Computed values

cyclo[CH(SiI2)CHCHCHCH] adsorbed on Ni-terminated δ-Ni2Si(100) (axes b < a < c) was studied in rev-vdW-DF2, where its shortest bond from adsorbate I to surface Ni equals 2.53 Å, its shortest bond from adsorbate Si to surface Ni equals 2.28 Å, its shortest bond from adsorbate Si to surface Si equals 2.83 Å, its shortest bond from adsorbate C to surface Ni equals 2.07 Å, its I-Si bond length within the adsorbate equals 2.82 Å and its Si-C bond length within the adsorbate equals 1.94 Å.
An O atom (neighbours Ga at 1.79 Å (which has 4 O), Ga at 1.79 Å (4 O); 2.98 Å from the defect) at an O vacancy (charge +2; the missing O was bonded to 2 In and 2 Zn; nearest metals Zn at 2.3 Å, Zn at 3.1 Å, In at 3.1 Å and In at 3.2 Å) in amorphous InGaZnO4 of low density (5.24 g/cm³) (1 eV broadening, energy scale calibrated to ZnO's measured peak) was studied in r2SCAN with a full core hole (remark: such values missed their lab check; a learned potential made the glass), where its onset of the O K-edge absorption (where the cross-section reaches 0.25 Mb) equals 531.47 eV, its centroid of the O K-edge absorption (over 528 to 548 eV) equals 538.40 eV, its peak energy of the O K-edge absorption (1st of 4 peaks) equals 535.0 eV, its peak energy of the O K-edge absorption (2nd of 4 peaks) equals 537.1 eV, its peak energy of the O K-edge absorption (3rd of 4 peaks) equals 541.0 eV and its peak energy of the O K-edge absorption (4th of 4 peaks) equals 543.2 eV.
interstitial Ag in amorphous Na2Si2O5 (mean over cells' lowest sites) was studied in PBEsol on r2SCAN geometries (remark: not checked against measurements; a learned potential made the glass), where its transition level above valence band (+1/-1) equals 2.89 eV.
N-doped Si3Ge (P-4m2, 1.5×10²¹ cm⁻³, 4.17% of Si sites substituted) (ordered alloy, periodic array of neutral dopants, site beside 4 Si, at the undoped r2SCAN lattice, site symmetry m, no spin-orbit coupling) was studied in HSE06 on r2SCAN geometries (remark: not checked against measurements; another form is close in energy, and other methods may prefer it), where its shift of the valence band edge on doping (aligned at the host's cores) equals -0.057 eV, its spectral weight kept by the valence band edge equals 81 %, its share of the valence band edge on N equals 3.1 %, its spin splitting of the valence band edge (minority minus majority) equals -0.052 eV, its shift of the conduction band edge on doping (aligned at the host's cores) equals 0.016 eV and its spectral weight kept by the conduction band edge equals 93 %.